Calculated properties

| Crystal | Space group | System | Method | Remark | Result |
|---|---|---|---|---|---|
| Ga4Al3P3Sb4 | R3m | +6.75% shear strain between [0001] and [1-100] | DFT (PBEsol) | without LO-TO splitting | highest Γ-point phonon frequency 421 cm-1 |
| ZrPtGa | P63/mmc | +1.5% uniaxial strain along [11-20], other dimensions held | HSE06 hybrid DFT | - | frequency of the lowest Γ-point optical mode (negative values denote imaginary frequencies) 45.83 cm-1 |
| BaZnAg3 | I4mm | - | DFT (PBEsol) | - | ΔH_f -0.16 eV/atom |
| Rb2LiIrI4Br2 | C2/m | - | evGW0@r2SCAN | - | theoretical band gap E_g 3.49 eV |